First-principles data

[harmonic transition-state theory on rev-vdW-DF2] reaction MoCp(CO)2(NO)* + H* → Mo(CO)2(NO)* + CpH* on Mo(321) (remark: this method missed its lab check on barriers; only an estimate, as no saddle converged; further bonds break past the saddle): common logarithm of the rate constant of the forward reaction in s⁻¹ per site, at 200 °C and unit coverages = 0.7, common logarithm of the rate constant of the forward reaction in s⁻¹ per site, at 300 °C and unit coverages = 3.0, common logarithm of the rate constant of the forward reaction in s⁻¹ per site, at 400 °C and unit coverages = 4.6, log10 of the reverse rate constant in s⁻¹ at 300 °C, per site at unit coverages = 5.5
[harmonic transition-state theory on r2SCAN+rVV10//rev-vdW-DF2] surface reaction cyclo[CH(O)CHCHCHCH](ads) → Cp(ads) + O(ads) on Ru(0001) (remark: the same calculation in rev-vdW-DF2 missed its lab check on barriers): log10 kf(200 °C) in s⁻¹ = 10.5, log10 kf(300 °C) in s⁻¹ = 10.9, log10 kf(400 °C) in s⁻¹ = 11.2, log10 of the reverse rate constant in s⁻¹ at 300 °C, per site at unit coverages = -4.1